Simulation summary

- hexagonal InPdY [P-62m, No. 189], after r2SCAN structural relaxation: HSE06 + Boltzmann transport with a constant mean free path (remark: the same calculation in r2SCAN missed its lab check; may not be converged; so anisotropic that a polycrystal's value can lie far from the mean) 1/(e·abs(mean R_H)) at 295 K 2.21 ×10²² cm⁻³, Hall mobility at 295 K normalized to a 1 nm mean free path 1.68 cm²/(V s)
- amorphous SiCN:H dielectric whose H atomic fraction is 21% (represented by Si46N32C26H28), one H2O molecule, one amorphous cell, at its Si9C4N5 ring bottleneck, nearest atom 1.68 Å from the center in the gas-free matrix, minimum penetrant–matrix distance H–N 1.52 Å: r²SCAN+rVV10 (remark: the glass is a bond-switching model; for the intact gas, which may also react with the glass) hopping distance for the barrier crossing 4.6 Å, maximum host-atom displacement between the endpoints of the migration step 0.3 Å, saddle-point energy of that single hop relative to its higher-energy endpoint (lower-precision settings) 0.64 eV, activation energy for that single hop out of the deeper well (coarser computational settings) 1.19 eV
- amorphous phase of In-Ga-Zn-O with 1:3:2 cation stoichiometry, O atom (bonded to 2 Ga and 1 Zn; 3.97 Å from the defect) at interstitial H (charge +1; as a hydroxyl; nearest metals Ga at 2.3 Å, Zn at 2.4 Å, Zn at 2.7 Å, Zn at 2.7 Å and Ga at 3.2 Å): LAK on r²SCAN geometries (remark: such values missed their lab check; a learned potential made the glass) NQCC C_Q for ¹⁷O 4.22 MHz
- gas-phase ion-pair formation e⁻ + WCp(CO) → WCp⁻ + CO⁺ + e⁻: PBE0-D3(BJ)//ωB97X-D3(BJ) (remark: not checked against measurements; a ground state's spin is unsure) thermochemical reaction threshold ΔE(0 K) 15.87 eV